According to r2SCAN+rVV10, yttrium and fluorine co-doped monoclinic Hf0.5Zr0.5O2 (P21/c) with cation-site and anion-site dopant fractions of 3.12% and 1.56% respectively (fully relaxed Zr16Hf15YO63F supercell, one special quasi-random structure) has an effective coordination number of O of 3.4, a mean bond length of O of 2.137 Å, an effective coordination number of F of 2.9 and a mean bond length of F of 2.193 Å. At the r2SCAN+rVV10 level, tetragonal P42/nmc ZrO2 with Ba and Mo substituting 3.12% and 3.12% of the cations, respectively (fully relaxed Zr30BaMoO64 supercell, one special quasi-random structure) shows an effective coordination number of O of 3.1 and a mean bond length of O of 2.130 Å. At the r2SCAN+rVV10 level, polar orthorhombic (Pca21) Hf0.5Zr0.5O2 with Sr on 3.12% of the cation sites and compensating vacancies on 1.56% of the O sites (in-plane lattice fixed to the polar phase's (001) plane at +2% biaxial strain, most stable orientation of this phase, one Zr16Hf15SrO63 special quasirandom structure) shows an effective coordination number of O of 3.3 and a mean bond length of O of 2.144 Å. At the r2SCAN+rVV10 level, Pbcn-phase HfO2 with Sr and Mo substituting 3.12% and 3.12% of the cations, respectively (fully relaxed Hf30SrMoO64 supercell, one special quasi-random structure) shows an effective coordination number of O of 2.8 and a mean bond length of O of 2.071 Å. According to r2SCAN+rVV10, the antipolar Pbca polymorph of HfO2 co-substituted with lanthanum (3.12% of metal sites) and yttrium (3.12% of metal sites) and compensated by oxygen vacancies (1.56% of oxygen sites) (fully relaxed Hf30LaYO63 supercell, one special quasi-random structure) has an effective coordination number of O of 3.4 and a mean bond length of O of 2.135 Å. According to r2SCAN+rVV10, polar orthorhombic (Pca21) Hf0.5Zr0.5O2 with Sc on 12.5% of the cation sites and compensating vacancies on 3.12% of the O sites (in-plane lattice fixed to the polar phase's (001) plane at +2% biaxial strain, most stable orientation of this phase, one Hf14Zr14Sc4O62 special quasirandom structure) has an effective coordination number of O of 3.4 and a mean bond length of O of 2.139 Å. At the r2SCAN+rVV10 level, polar orthorhombic (Pca21) Hf0.75Zr0.25O2 with Al on 6.25% of the cation sites and compensating vacancies on 1.56% of the O sites (fully relaxed Hf23Zr7Al2O63 supercell, one special quasi-random structure) shows an effective coordination number of O of 3.3 and a mean bond length of O of 2.109 Å. At the r2SCAN+rVV10 level, Zn,W-codoped polar orthorhombic ZrO2 (Pca2₁) with 6.25% Zn and 6.25% W on the cation sites (fully relaxed Zr28Zn2W2O64 supercell, one special quasi-random structure) shows an effective coordination number of O of 3.3 and a mean bond length of O of 2.119 Å. According to r2SCAN+rVV10, Lu-substituted Pbca Hf0.5Zr0.5O2 (antipolar orthorhombic), Lu/(all cations) = 6.25%, compensating O vacancy site fraction = 1.56% (in-plane lattice fixed to the polar phase's (001) plane at -2% biaxial strain, most stable orientation of this phase, one Hf15Zr15Lu2O63 special quasirandom structure) has an effective coordination number of O of 3.4 and a mean bond length of O of 2.140 Å. According to r2SCAN+rVV10, non-polar orthorhombic (Pbcn) HfO2 with Mg on 3.12% of the cation sites and Nb on 6.25% of the cation sites (stress-free, one quasi-random Hf29Nb2MgO64 cell) has an effective coordination number of O of 2.9 and a mean bond length of O of 2.072 Å. According to r2SCAN+rVV10, ZrO2 with the monoclinic P21/c structure and dual cation substitution by La (9.38%) and V (9.38%) (fully relaxed Zr26La3V3O64 supercell, one special quasi-random structure) has an effective coordination number of O of 2.9 and a mean bond length of O of 2.088 Å. At the r2SCAN+rVV10 level, polar orthorhombic (Pca21) Hf0.5Zr0.5O2 with Er on 6.25% of the cation sites and compensating vacancies on 1.56% of the O sites (in-plane lattice fixed to the polar phase's (001) plane at -2% biaxial strain, most stable orientation of this phase, one Hf15Zr15Er2O63 special quasirandom structure) shows an effective coordination number of O of 3.4 and a mean bond length of O of 2.137 Å.